When an F atom (bonded to C; accepting an H bond from O; one of 2 alike) of intact adsorbed CF2 on α-Al₂O₃ (0001) (hydroxylated, bridging OH: 15.3 nm⁻²) (coverage 0.73 per nm²) is calculated with PBEsol ΔSCF on r2SCAN+rVV10 geometries (remark: not checked against measurements), the ΔBE(F 1s) vs. F bonded to C in CF₂(g) is -4.87 eV.
When O-site Te in m-zirconia (in its lowest form at each charge) is calculated with DD-r2SCAN (remark: not checked against measurements), the charge-state transition level (0/-1) referenced to the VBM is 5.36 eV, the dε(0/-1)/dP, referenced to the VBM is 21 meV/GPa and the pressure coefficient of the (0/-1) transition level relative to the conduction band, as depth below the CBM is -19 meV/GPa.